crystal & system & functional & remark & Bader charge of C (ground state) [e] & Bader charge of C (with the core hole, counting its charge) [e] \\
\hline
α-cristobalite SiO$_2$(101) surface with 4.9 Si-CH$_3$ groups per nm² & surface C atom (bonded to 3 H, and to F of the adsorbate; 1.1 Å above the adsorbate-free surface's top heavy atom) beside reacted ClF3 (split into ClF (with no bond to the surface), CH3F (with CH3 from the slab, with no bond to the surface) and F (on Si)), coverage 0.61 × 10¹⁴ cm⁻² & r²SCAN on r²SCAN+rVV10 geometries & other products may be lower & 0.47 & -0.47 \\